Simulation summary

According to MACE-MPA-0 (machine-learned potential), K₂CaTa₂O₇ (I4/mmm) has a C44 of 34.08 GPa, a ν_VRH of 0.266, a longitudinal acoustic velocity (polycrystalline average) of 5.575 km/s, a transverse acoustic velocity vT in polycrystalline form of 3.148 km/s and an elastic-constant Debye temperature TD of 425.9 K.

At the PET-OMAD-S (machine-learned potential) level, CsNaSe (P6̄m2) shows a C44 of 6.89 GPa, a ν_VRH of 0.258, a longitudinal acoustic velocity (polycrystalline average) of 2.912 km/s, a transverse acoustic velocity vT in polycrystalline form of 1.663 km/s and an elastic-constant Debye temperature TD of 168.5 K.

At the PET-OMAD-S (machine-learned potential) level, hafnium germanate (HfGeO₄) (I4₁/amd) shows a C44 of 89.64 GPa, an ω_max(Γ) of the simulation cell of 888.6 cm⁻¹, a ν_VRH of 0.316, a longitudinal acoustic velocity (polycrystalline average) of 6.580 km/s, a transverse acoustic velocity vT in polycrystalline form of 3.416 km/s and an elastic-constant Debye temperature TD of 504.1 K.

According to PET-OMat-S (machine-learned potential), CdSnSeTe (R3̄m) has a C44 of 21.78 GPa, a ν_VRH of 0.321, a longitudinal acoustic velocity (polycrystalline average) of 3.332 km/s, a transverse acoustic velocity vT in polycrystalline form of 1.712 km/s and an elastic-constant Debye temperature TD of 187.3 K.